DFT-PBEsol gives the band of the Mo-O stretch of O bonded to Mo and two Ru (one mode per cell) at the reacting site after the step MoO2Cl2 → MoO2Cl* + Cl* on Ru(0001), with a quarter layer of O in hcp hollows (2×2) (1.0 nm² cell) (remark: such values missed their lab check in r2SCAN+rVV10; the product may have lower forms) a harmonic wavenumber of 524 cm-1.
DFT-HSE06 predicts that iron interstitial migration in sinoite (Si2N2O) (path: the lowest for long-range travel along one line, charge +2) (remark: the supercell may bias an open shell's anisotropy; not checked against measurements) has a slope of the migration barrier with tensile biaxial strain in the (001) plane of -138 meV/% and a slope of the migration barrier with tensile strain under uniaxial stress along [100] of 26 meV/%.
DD-PBE0 on HSE06 geometries gives the H(i)-F(O) associate in zircon-type HfSiO4 (charge -1, spin 1/2, about C1 symmetry, nucleus: Hf with 7 O at 2.16 to 2.34 Å and 1 F at 2.26 Å, with the most spin) (remark: hardly checked against measurements for such a metal; this charge is never the stable one; the orbital term is left out, and may be large; the isotropic part lacks core polarization) an isotropic ¹⁷⁷Hf hyperfine coupling a of -35.0 MHz and an axial ¹⁷⁷Hf hyperfine coupling b (A∥ = a + 2b) of -15.2 MHz.
r2SCAN with half a core hole predicts that an O atom (neighbours Zn at 1.87 Å (which has 4 O), Zn at 1.91 Å (4 O), Zn at 1.93 Å (4 O)) in amorphous Ga-Zn oxide (Ga:Zn = 1:5) (defect-free, quenched sample 2, 1 eV broadening, energy scale calibrated to ZnO's measured peak) (remark: not checked against measurements; a learned potential made the glass) has a peak cross-section of the O K-edge absorption (1st of 3 peaks) of 1.22 Mb, a peak cross-section of the O K-edge absorption (2nd of 3 peaks) of 0.57 Mb and a peak cross-section of the O K-edge absorption (3rd of 3 peaks) of 0.45 Mb.
r2SCAN+rVV10 predicts that a substrate-free HfO2 film 6 cation layers thick, cut parallel to the (101) plane of the tetragonal P42/nmc crystal (indexed on a 3.6 × 3.6 × 5.2 Å cell, with 2 H2O taken up on each face, doped with 2 N for O and 1 O vacancy per 45 Å² cell, dopants in the middle layers) (remark: not checked against measurements; sensitive to the arrangement of H; its sign can depend on which middle layer the dopants took) has a change on doping in the vacuum-level step (face with the higher vacuum level before doping minus face with the lower vacuum level before doping) of 0.49 eV.
ωB97M-V//ωB97X-D3(BJ) gives the gas-phase dissociation AlCl2(iPr-amd)⁺ → AlCl(iPr-amd) + Cl⁺ (iPr-amd: N,N'-diisopropylacetamidinato) (remark: not checked against measurements) a dissociation energy at 0 K of 10.43 eV.
r2SCAN on r2SCAN+rVV10 geometries gives a surface Mo atom (bonded to 10 Mo, and to Se of the adsorbate; 0.1 Å above the adsorbate-free surface's top heavy atom; one of 2 alike) beside intact adsorbed H2Se on bare Mo(110) (coverage 0.89 per nm²) (remark: at best metastable, as a reacted form is lower) a Bader charge of Mo (ground state) of 0.06 e and a Bader charge of Mo (with the core hole, counting its charge) of -0.38 e.
r2SCAN+rVV10 gives CO/hydroxylated m-ZrO2(001), bridging OH density 7.5 nm⁻² (coverage 0.93 per nm², intact) a net Bader charge on the adsorbate of 0.00 e and a vacuum level shift on adsorption of -0.23 eV.
PBE0-D3(BJ)//ωB97X-D3(BJ) predicts that the gas-phase ligand exchange B(CH3)3 + SiCl(CH3)3 → BCl(CH3)2 + Si(CH3)4 (remark: not checked against measurements) has a reaction enthalpy at 298 K of 15.6 kJ/mol.
rev-vdW-DF2//r2SCAN+rVV10 predicts that the reaction HF(g) → HF(surface, split or whole) on HF-covered tetragonal SrTiO3(001), TiO2-terminated, at 5.0 HF per nm², starting from the bare surface (1.21 nm² cell) (remark: not checked against measurements; a rebuilt layer, which a real surface needn't reach) has a mean reaction energy (from zero up to this coverage) of -1.79 eV and a mean reaction energy (from 2.5 per nm² up to this coverage) of -1.78 eV.
r2SCAN on HSE06 geometries predicts that the Os(C) defect in C in Fd-3m, #227 (charge -1, spin 1/2, about C3v symmetry, nucleus: C with 3 C at 1.49 to 1.52 Å and 1 Os at 1.85 Å, 1.85 Å from the atom with the most spin, mean of 3 alike) (remark: in a test radical the isotropic part was over 25% off the all-electron value) has an isotropic ¹³C hyperfine coupling a of 0.94 MHz and an axial ¹³C hyperfine coupling b (A∥ = a + 2b) of 2.33 MHz.
DFT-r2SCAN predicts that an O atom (bonded to 4 Zn; 2.55 Å from the defect) at an O vacancy with one H 2.7 Å away (charge -1; as H on metal; the missing O was bonded to 4 Zn; the metals nearest to the vacant site are Zn at 1.6 Å, Zn at 1.7 Å, Zn at 1.7 Å, Zn at 2.8 Å and Zn at 3.1 Å) in amorphous indium-zinc oxide (1:5 In:Zn) (remark: such values missed their lab check; a learned potential made the glass; metals trap two of the electrons, and in HSE06 such forms are almost never as stable as charge +1) has a quadrupole coupling C_Q of ¹⁷O of 2.33 MHz and a field-gradient asymmetry η of 0.34.